crystal & symmetry & system & method & remark & result & measured \\
\hline
rhombohedral CdInAlO₄ & R3m & +1.6% equibiaxial strain in (112̄0) & MACE-MPA-0+D3(BJ) (machine-learned potential) & - & volume per atom 12.6 Å³ per atom & - \\
trigonal Si₂SbAsTe₅ & P3m1 & - & optB88-vdW & - & formation energy per atom 0.05 eV/atom & - \\
orthorhombic Ti₂SiGe & Pmmm & -1% equibiaxial strain in (001) & PET-OMAD-S (machine-learned potential) & - & energy difference ΔE with respect to the unstrained lattice 2.306 meV per atom; average in-plane stress (tensile positive) -2.457 GPa & - \\
trigonal Co₂PCl & P3m1 & - & PBEsol & - & ρ 5.450 g/cm3; average nearest-neighbor distance 2.178 angstrom; lattice constant a 3.006 angstrom; lattice constant c 7.173 angstrom; average Co-site bond length (4 nearest neighbors) 2.215 angstrom & - \\
hexagonal NiPtAu₂ & P6̄m2 & - & LDA & - & formation energy per atom 0.12 eV/atom & - \\
rhombohedral InGa₂AlO₆ & R3 & -0.5% equibiaxial strain in (0001) & PBE+D3 & - & theoretical electronic band gap 2.44 eV & - \\
cubic Zr₄Fe₆CoSi₆ & Im3̄m & - & PBE & - & maximum local spin moment 0.970 Bohr magnetons & - \\
orthorhombic Li₄TiO₄ (lithium orthotitanate) & Cmcm & uniaxially strained by +1% along [001] & PBE & doubtful & hole conductivity effective mass (directional harmonic mean) 2.046 m₀ & - \\
tetragonal SnGeSi₁₄ & P4̄2m & - & GFN1-xTB (tight binding) & - & volume per atom 22.6 Å³ per atom & - \\
HfSn₂S₅Se & - & isolated sheet, both in-plane lattice constants changed by +0.75% & HSE06@PBE & doubtful & electron affinity 5.38 eV & - \\
trigonal SnSeTe & P3m1 & - & optB88-vdW & - & formation energy per atom -0.15 eV/atom & - \\
MgCdZnSe3 & P3m1 & - & GW (G₀W₀@PBEsol) & - & theoretical electronic band gap 1.85 eV & - \\
monoclinic Sb₄STe₅ & Pm & uniaxially strained by -1.5% along [001] & PBE+D3(BJ) & - & volume per atom 30.1 Å³ per atom & - \\
beta-GaS & P63/mmc & +1% biaxial strain in the (0001) plane & MACE-MPA-0+D3(BJ) (machine-learned potential) & without LO-TO splitting & highest phonon wavenumber at q = 0 (without LO–TO splitting) 348 cm^-1 & unstrained GaS (β, P63/mmc): highest zone-centre phonon = 359.9 cm⁻¹ (298 K, A1g mode, Raman) \\
SnBrI & - & sheet, on the lattice of PbBrI & PBEsol & doubtful & electron affinity 4.29 eV & - \\
CoV2S2Se2 & Cm & - & WC & doubtful: it includes the strain energy of another functional's geometry & formation energy per atom -0.83 eV/atom & - \\